DFT results

When P2SeTa2Te [No. 5] is calculated with TPSS (remark: doubtful: it includes the strain energy of another functional's geometry), the mixing energy relative to TaPSe and TaPTe in the Immm structure is 27.98 meV per atom.